AcBiTiO6 (P-31c) / DFT (r2SCAN) / electron eff. mass (ab plane) 0.56 m₀ / me* along c 4.1 m₀
Ba3La2Cr2Ti3O15 (Cmmm) / r2SCAN+U / me* along c 0.72 m₀ / electron effective mass me* along the a direction 9.3 m₀
MgGa2SnN4 (I-42m) / DFT (r2SCAN) / electron eff. mass (ab plane) 0.17 m₀ / me* along c 0.17 m₀
Ba2GaSbS5 (Cmc21) / r2SCAN+rVV10 / electron effective mass me* along the a direction 0.18 m₀ / me* along c 0.70 m₀ / b-axis electron effective mass 1.4 m₀
Sr2VO(PO4)2 (Cc) / r2SCAN+U / me* along [101] 0.97 m₀
BaSn2S3 (Pm) / r2SCAN+rVV10 / b-axis electron effective mass 0.32 m₀ / electron m* at 10° relative to the c axis 0.44 m₀ / effective electron mass at 10° to the a* axis 1.0 m₀
MnIn2Se2S2 (C2) / r2SCAN+rVV10 / electron effective mass at 21° from the a axis 0.24 m₀ / effective electron mass at 21° to the ab-plane normal 0.28 m₀ / b-axis electron effective mass 0.29 m₀
Rb2TlV2F7 (I4/mmm) / r2SCAN+U / electron eff. mass (ab plane) 0.47 m₀
KBiMgF6 (P-31c) / DFT (r2SCAN) / electron eff. mass (ab plane) 1.4 m₀ / me* along c 1.6 m₀
CaNb2O4 (Pbcm) / DFT (r2SCAN) / b-axis electron effective mass 0.96 m₀ / me* along c 1.2 m₀ / electron effective mass me* along the a direction 1.8 m₀
Sr4Y2Fe6O15 (Fmm2) / r2SCAN+U / me* along c 0.83 m₀ / b-axis electron effective mass 1.1 m₀ / electron effective mass me* along the a direction 2.5 m₀
BiIn2GaS6 (C2/c) / r2SCAN+rVV10 / electron m* at 5° relative to the c axis 0.39 m₀ / b-axis electron effective mass 0.40 m₀ / effective electron mass at 5° to the a* axis 2.4 m₀
strontium monoxide (P63/mmc) / DFT (r2SCAN) / electron eff. mass (ab plane) 0.87 m₀ / me* along c 0.59 m₀; vs experimental value: SrO (Fm-3m): electron mass = 0.77 m_e (polaron, Hall mobility)
(C10H6)(C8H4N2) (P-1) / r2SCAN+rVV10 / electron effective mass along a direction 12° from [101] 3.4 m₀ / electron effective mass along a direction 12° from [110] 4.1 m₀ / electron effective mass along a direction 11° from [011] 49 m₀
K2Sn(AsO4)2 (P-3) / DFT (r2SCAN) / electron eff. mass (ab plane) 0.49 m₀ / me* along c 0.67 m₀
Ag3I2Cl (P3m1) / r2SCAN+rVV10 / electron eff. mass (ab plane) 0.27 m₀ / me* along c 0.23 m₀